Computed values

- Y₂Pd₅Ag [I4/mmm], Cu-on-Ag substitution (CuAg), 1/4 substitution: r2SCAN (remark: doubtful) N(E) within ~0.4 eV of E_F 0.164 states/eV per atom
- Hf₃Sn₂S₃Se₇ [P3m1], Sb-on-S substitution (SbS) (site 2 of 3), 1/9 substitution: HSE06+D3(BJ) calculated HOMO-LUMO energy gap ΔE_HL 0.000 eV
- InGa₇As₈ [Pm]: r2SCAN unit-cell edge length a 7.010 Å, cell parameter along the b axis 4.047 Å, lattice parameter c 13.42 Å
- La₂Ir₃ZnGe₄ [C222], neutral missing Ge atom (VGe) (site 1 of 3), simulation box of 30 atoms: PBEsol N(E) within ~0.4 eV of E_F 0.524 states/eV per atom
- Ce₂SeF₄ [R-3m]: PBEsol highest spin moment of any atom 0.909 μB
- LaScTi₂O₆ [R3]: OFR2 magnetization M 0.20 μB per atom
- FrTlCl₃ [R-3], Ba-on-Fr substitution (BaFr), 1/6 substitution: LDA (remark: doubtful: the moment doesn't fit the electron count, so bands are partly filled on this k-mesh) calculated widest band gap in the vicinity of the Fermi level 1.202 eV, calculated HOMO-LUMO energy gap ΔE_HL 0.000 eV
- CuZnCr₄S₈ [I-4m2], neutral native Cu interstitial (Cuᵢ), simulation box of 28 atoms: r2SCAN N(E) within ~0.4 eV of E_F 0.246 states/eV per atom, spin polarization near E_F 75.11 %, total spin magnetic moment of the cell 23.02 μB, highest spin moment of any atom 2.851 μB
- A15 Nb₃Pt [Pm-3n], Ga-on-Nb substitution (GaNb), 1/24 substitution: PBEsol N(E) within ~0.4 eV of E_F 0.973 states/eV per atom
- Pt₆Ge₃Si [C2/m], Pd-on-Pt substitution (PdPt) (next to 3 Ge, 5 Pt and 2 Si), 1/18 substitution: PBEsol substitution energy E_sub -0.15 eV
- Zr₆RuTe₂ [P-62m]: AM05 formation energy from the elements -0.63 eV/atom
- Zn₂WMoN₄ [P-6m2], (11-20) face, d_slab = 7.2 Å: HSE06 (remark: doubtful: the run may have ended in a false, metastable or unconverged electronic or spin state) electron work function 3.95 eV
- Tl₂Se₃ [C2/c], (010) face, d_slab = 6.3 Å: HSE06 calculated bandgap energy 1.36 eV
- MnTa₂F₁₂ [P-1], 2D slab, 2L: HSE06 ionization potential (IP) 9.01 eV
- La2NiN2 [I4/mmm], C substituting for N, 1 in 10: r2SCAN (remark: doubtful: the average over energy may be far from the value at the Fermi level itself, and can even change the other way) N(E) within ~0.4 eV of E_F 0.475 states/eV per atom
- BaPdIn [P-62m]: HISS N(E) within ~0.2 eV of E_F 0.517 states/eV per atom
- LaNi₄Si₂ [I4/mcm], (101) face, d_slab = 7.7 Å: PBEsol surface energy γ 1.82 J m-2
- Ti₂ZrMoC₄ [R3m], Lu-on-Zr substitution (LuZr), 1/4 substitution: OFR2 N(E) within ~0.4 eV of E_F 0.265 states/eV per atom
- BaAs₃ [P2₁/c], (110) face, d_slab = 9.9 Å: r2SCAN mean NN distance 2.650 Å, slab thickness between the outermost nuclei 8.339 Å, separation of the closest pair of atoms 2.405 Å
- BaPdCuSb₂ [P4/nmm]: r2SCAN+SOC (remark: doubtful) N(E) within ~0.2 eV of E_F 0.352 states/eV per atom
- CdZn₂Se₃ [P31m], (10-10) face, d_slab = 18.4 Å: PBEsol ionization potential (IP) 5.58 eV
- PtAg5 [P-6m2], Cu substituting for Ag (site 2 of 3), 1 in 20: HSE06 substitution energy E_sub 0.21 eV
- MnNiS4, As substituting for S (next to 1 Mn and 2 Ni) in a sheet, 1 in 24: r2SCAN unit-cell edge length a 3.340 Å, cell parameter along the b axis 5.726 Å, thickness between the outermost atoms 2.673 Å, ⟨d_NN⟩ (dopant site, 3-fold coordination) 2.412 Å, ΔA_atom/A_atom -0.508 %
- Sc₄InAlN₆ [Pmm2], Sb-on-N substitution (SbN) (site 1 of 6), 1/24 substitution: optB86b-vdW (remark: doubtful: it includes the strain energy of another functional's geometry) substitution energy E_sub 7.47 eV
- MgSc₂Au₂ [P4/mbm], (100) face, d_slab = 7.6 Å: PET-OMat-S (machine-learned potential) surface energy γ 1.33 J m-2
- Hf₂ZrNbN₄ [P4/mmm], neutral Nb antisite on the Zr site (NbZr), 32-atom cell, chemical potentials of the pure elements: PBEsol formation energy E_f 1.32 eV
- PbCd₂STe₂ [P3m1], neutral missing Pb atom (VPb), 24-atom cell, chemical potentials of the pure elements: vdW-DF3-opt2 (remark: doubtful: it includes the strain energy of another functional's geometry) formation energy E_f 2.08 eV
- cinnabar-type HgTe, Co-on-Hg substitution (CoHg), 1/12 substitution: LDA total spin magnetic moment of the cell 3.002 μB, highest spin moment of any atom 2.059 μB
- AlBNP [P3m1], (11-20) face, d_slab = 6.3 Å: WC electron affinity χ 3.46 eV
- NbPt₄Pd₂ [C2/m], (110) face, d_slab = 10.7 Å: r2SCAN+SOC N(E) within ~0.2 eV of E_F 0.660 states/eV per atom
- antiperovskite Cr₃GaN, O-on-N substitution (ON), 1/8 substitution: r2SCAN unit-cell edge length a 3.794 Å, ⟨d_NN⟩ (dopant site, 6-fold coordination) 1.913 Å, lattice volume change on a per-atom basis 0.052 %
- CrMoF6 [R-3]: LDA highest spin moment of any atom 2.909 μB